Simulation summary

B at an interstitial site (B_i) in diamond (carbon) (defect charge of -1) was studied in HSE06 (remark: from a small supercell, whose images affect the defect strongly), where its distance between B and its 2 nearest C neighbours equals 1.57 Å, its force constant k of the B–C stretch (2 nearest C atoms) equals 17.6 eV/Å², its interatomic distance r(B–C) to the 3rd closest C atom equals 1.58 Å, its spring constant for stretching between boron and the 3rd closest carbon atom equals 15.7 eV/Å², its distance between B and its 4th closest C neighbour equals 1.60 Å and its spring constant along the line from boron to the 4th closest carbon atom equals 13.1 eV/Å².